Simulation summary

- CuMn2O3 (C2/m): r2SCAN+U largest site-resolved magnetic moment 3.77 Bohr magnetons, magnetization 0.00 T, abs((N_↑ − N_↓)/(N_↑ + N_↓)) at EF 0.00 %, E(lowest non-FM order) − E(FM) -24 meV per magnetic atom
- LaMn2SnBi5 (R3m): r2SCAN+rVV10 V/N 29 Å3/atom
- Rb3S2F (P63/m): r2SCAN+rVV10 magnetization M 0.0 μB/atom
- L10 FeNi (P4/mmm): r2SCAN bulk modulus 196 GPa
- D019 Ni3In: PBEsol crystal density 9.66 g/cc, energy relative to the most stable decomposition products 18 meV/atom, total DOS at the Fermi energy 1.15 per eV per atom
- HfZrPt2GeSi (P21/m): r2SCAN+D4 G 101 GPa, Young's modulus 258 GPa
- Ba3RuP3 (P1): r2SCAN crystal density 5.17 g/cc, energy relative to the most stable decomposition products 73 meV/atom, E_coh per atom 4.35 eV atom⁻¹, total DOS at the Fermi energy 0.21 per eV per atom
- VCr3Si8 (P4/mmm): r2SCAN E_form -0.3 eV atom⁻¹
- Mo3Ag2Si5 (Pmmn): r2SCAN crystal density 7.39 g/cc, energy relative to the most stable decomposition products 67 meV/atom, E_coh per atom 4.90 eV atom⁻¹, total DOS at the Fermi energy 0.24 per eV per atom
- Ta6Re4Au (I4/mmm): r2SCAN magnetization M 0.0 μB/atom
- FeAlB (I41/amd): r2SCAN crystal density 5.15 g/cc, energy relative to the most stable decomposition products 100 meV/atom, E_coh per atom 4.99 eV atom⁻¹, total DOS at the Fermi energy 0.20 per eV per atom
- RuIrTeO6 (P312): r2SCAN+rVV10 crystal density 8.79 g/cc, energy relative to the most stable decomposition products 215 meV/atom, E_coh per atom 4.67 eV atom⁻¹, total DOS at the Fermi energy 0.25 per eV per atom
- ReCo2Ir (Cmcm): r2SCAN G 149 GPa, Young's modulus 383 GPa
- GdRuO3 (Cmcm): HSE06 calculated band gap Eg 2.1 eV
- CuPtSe2 (P-3m1): r2SCAN+rVV10 crystal density 9.78 g/cc, E_coh per atom 4.06 eV atom⁻¹, total DOS at the Fermi energy 0.452 per eV per atom
- La2Pd12Si7(0001) slab (P-3): r2SCAN E_surf 1.4 J/m^2
- CdMn2UO6 (Ibca): r2SCAN+U largest site-resolved magnetic moment 4.16 Bohr magnetons, magnetization 0.00 T, E(lowest non-FM order) − E(FM) -6 meV per magnetic atom
- orthorhombic BaSi2: DD-RSH-CAM with spin-orbit coupling calculated band gap Eg 1.4 eV; vs experimental value: band gap 1.3 eV
- BaYZrPdAu (Cmcm): r2SCAN E_form -0.6 eV atom⁻¹
- YCoZn4 (P-6m2): r2SCAN bulk modulus 99 GPa
- Mg2Zr5O12 (P-1): diffusion Monte Carlo on cohesion (with LDA's fixed nodes) DMC atomization energy per atom 7.01 eV atom⁻¹
- HfMoFe4Ga2 (P4/mmm): r2SCAN bulk modulus 148 GPa
- Sr3ZrO5 (Pmc21): r2SCAN crystal density 4.93 g/cc, energy relative to the most stable decomposition products 63 meV/atom, E_coh per atom 6.06 eV atom⁻¹
- Al2MoO5 (P21/c): r2SCAN crystal density 5.09 g/cc, energy relative to the most stable decomposition products 53 meV/atom, E_coh per atom 6.18 eV atom⁻¹
- LaFeSiH (P4/mmm): PBEsol+DMFT at 600 K with a fixed double counting proportion of states on the magnetic ions at the poorer edge of the DMFT band gap, defined as 0 if the gap is absent or set by a broad band 0.00 %
- Cu2ZrRuO6 (P1): r2SCAN V/N 11 Å3/atom
- LiCaAs (Pnma): r2SCAN magnetization M 0.0 μB/atom
- MgZrFe4 (F-43m), double counting: fixed, bands: r2scan, kelvin: 600: r2SCAN+DMFT at 600 K with a fixed double counting proportion of states on the magnetic ions at the poorer edge of the DMFT band gap, defined as 0 if the gap is absent or set by a broad band 0.00 %
- Rb2Ni(SO4)2·6H2O (P21/c): r2SCAN E_form -1.4 eV atom⁻¹
- NbFe2Au7 (P4/mmm): r2SCAN magnetization M 0.0 μB/atom
- CrNb6O7 (R-3): r2SCAN bulk modulus 246 GPa
- K3AlSb2 (Ibam): HSE06 calculated band gap Eg 1.6 eV